Formula & System & Functional & Remark & Arrhenius activation energy of the reaction from the adsorbed state (250 °C) [eV] & Log10 of the rate constant of the reaction from the adsorbed state in s⁻¹ (250 °C) \\
\hline
OH-terminated amorphous SiO2 (4.1 OH nm⁻²) & reaction [C2F3O2]* + Ru(EtCp)2 → EtCp* + [C2F3O2]Ru(EtCp) (Ru(EtCp)2 = bis(ethylcyclopentadienyl)ruthenium) at a full inhibitor layer of CF3COOH (bound by CF3COOH + OH* → C2O2F3* + H2O; 3.4 per nm²), 1.45 nm² cell, gas at 10 Pa & transition-state theory on rev-vdW-DF2//r2SCAN+rVV10 & not checked against measurements; crowded by its periodic images; from a constrained structure, not a true saddle; one patch of a glass that a learned potential made; the slab has a lower form; with estimated vibrations & 3.33 & -21.0 \\